Simulation summary

1. CaCu4As2 (R-3m), +4.5% shear strain between [0001] and [1-100]: DFT-PBEsol near-Fermi-level density of states (DOS, window half-width ≈ 0.2 eV) 0.218 states/eV per atom, E(ε) − E(0) 2.638 meV per atom, shear stress 1.184 GPa
2. NaO3 (P21), ε_[001] = +1%, uniaxial: OFR2 near-Fermi-level density of states (DOS, window half-width ≈ 0.2 eV) 1.145 states/eV per atom
3. ordered LiInS0.5Te1.5 (C2): DFT-PBEsol B0 29 GPa
4. Ti2GeC (R3m): DFT-HSE06 near-Fermi-level density of states (DOS, window half-width ≈ 0.2 eV) 0.321 states/eV per atom, mean magnitude of the group velocity on the Fermi surface 6.271 10⁵ m/s
5. KAlSe2 (R-3m): PET-OMat-S (machine-learned potential) lowest ω_opt(Γ) (< 0 if imaginary) 93.82 cm^-1, Tr(κL)/3 at 300 K 2.559 W/mK, κL perpendicular to c at 300 K 2.871 W/mK, c-axis κ_lat at 300 K 1.935 W/mK, lattice thermal conductivity (κxx + κyy + κzz)/3 at 300 K with one isotope per element 2.590 W/mK
6. Sc2GaN3 (Pmmm), using the Sc2InN3 cell parameters: DFT-PBEsol mean NN distance 2.249 Å, average distance from the Ga site to its 6 nearest neighbors 2.260 Å
7. Hf4CoAl (I422): mBEEF heat of formation -0.2 eV per atom
8. ordered In0.5Ga0.5BP2 (Amm2): DFT-PBEsol average volume per atom 17 Å³/atom
9. Pt3AuZn4 (P4/mmm): PET-MAD-S 1.6 (machine-learned potential) lowest ω_opt(Γ) (< 0 if imaginary) 39.94 cm^-1
10. RbAg3Te2 (P-3m1), -0.8% (0001) biaxial strain: DFT-HSE06 calculated minimum direct band gap 2.676 eV
11. SrCo3O4 (P4/mmm): DFT-r2SCAN (remark: doubtful) heat of formation -1.5 eV per atom
12. MoN (P63/mmc), +2.4% biaxial strain in (11-20), no Poisson relaxation: DFT-r2SCAN near-Fermi-level density of states (DOS, window half-width ≈ 0.2 eV) 0.380 states/eV per atom, E(ε) − E(0) 31.24 meV per atom, mean in-plane stress σ∥ (positive = tensile) 19.68 GPa
13. MgZnS2 (I-42d), +3% uniaxial strain along [110], other dimensions held: DFT-HSE06 (remark: without LO-TO splitting) highest phonon wavenumber at q = 0 (without LO–TO splitting) 334 cm^-1
14. ZnHg3S4 (Amm2): DFT-r2SCAN calculated VBM–CBM gap 0.3 eV
15. Zn3WN4 (I-42m): PET-MAD-S 1.6 (machine-learned potential) lowest ω_opt(Γ) (< 0 if imaginary) 157.1 cm^-1
16. MgTaCu2 (Pmmm): DFT-PBEsol electrical resistivity at 300 K 15 μΩ-cm
17. MgCd2Se3 (P3m1): PET-OMAD-S (machine-learned potential) heat of formation -0.8 eV per atom
18. CaAl2S4 (P-42m): DFT-PBEsol me* 0.32 m_0
19. TaRhNi2 (P4/mmm): TM near-Fermi-level density of states (DOS, window half-width ≈ 0.2 eV) 0.344 states/eV per atom, mean magnitude of the group velocity on the Fermi surface 2.527 10⁵ m/s
20. AgIn2AsSe2 (I-4m2): PET-OMat-S (machine-learned potential) average volume per atom 29 Å³/atom
21. YCrF6 (R-3), -4.5% (0001) biaxial strain: r2SCAN+rVV10 largest on-site spin moment 2.547 μB, E(ε) − E(0) -11.56 meV per atom, mean in-plane stress σ∥ (positive = tensile) 0.855 GPa
22. BaRuNiGe2 (I-4m2): DFT-PBEsol elastic stiffness coefficient c33 69.35 GPa, elastic stiffness coefficient c44 52.36 GPa, Drude plasma energy ħω_p averaged over directions 2.997 eV, in-plane Drude plasma frequency 2.634 eV, Drude plasma energy ħω_p along the c axis 3.616 eV, direction-averaged ρλ 26.31 10⁻¹⁶ Ω m²
23. AcKSe2 (R-3m): DFT-r2SCAN (remark: without LO-TO splitting) highest phonon wavenumber at q = 0 (without LO–TO splitting) 147 cm^-1
24. Na2AcYSe4 (P2/m): DFT-r2SCAN (remark: without LO-TO splitting) highest phonon wavenumber at q = 0 (without LO–TO splitting) 195 cm^-1
25. AuPS2 (Cm): r2SCAN+D3(BJ) (remark: without LO-TO splitting) highest phonon wavenumber at q = 0 (without LO–TO splitting) 677 cm^-1
26. CaYPt2 (P4/mmm): MS0 average volume per atom 21 Å³/atom
27. Zr5Ru3 (P4/mmm), -2.25% uniaxial strain along [110]: DFT-r2SCAN calculated VBM–CBM gap 0.0 eV
28. WPtRh (P4/nmm): PET-OMat-S (machine-learned potential) lowest ω_opt(Γ) (< 0 if imaginary) 45.17 cm^-1
29. RbScO2 (P4/nmm): DFT-r2SCAN heat of formation -2.9 eV per atom
30. Ta2MnFeRu4 (I4/mmm): DFT-r2SCAN heat of formation -0.3 eV per atom
31. TiAlC2 (P-6m2): DFT-PBEsol average volume per atom 12 Å³/atom
32. Ti2RhC (P63/mmc): DFT-PBEsol average volume per atom 12 Å³/atom